First-principles data

amorphous SiO2 with 4.1 OH per nm², reaction [C4H9O3P]H* + Hf(NMe2)4 → [C4H9O3P]Hf(NMe2)3* + HNMe2 (Hf(NMe2)4 = tetrakis(dimethylamido)hafnium) at a full inhibitor layer of butylphosphonic acid (bound by BuPO3H2 + OH* → PC4H10O3* + H2O; 3.4 per nm²), 1.45 nm² cell, gas at 10 Pa; transition-state theory on ωB97M-V//r2SCAN+rVV10 (remark: not checked against measurements; from a constrained structure, not a true saddle; one patch of a glass that a learned potential made; the slab has a lower form; the top may be a constrained point on the way into the layer; with estimated vibrations); Arrhenius activation energy Ea with the adsorbed state as initial state, T = 250 °C: 0.11 eV; log10 of the rate constant from the adsorbed state in s⁻¹ at 250 °C: 9.3; log10 of the reactive sticking coefficient at 250 °C: -3.4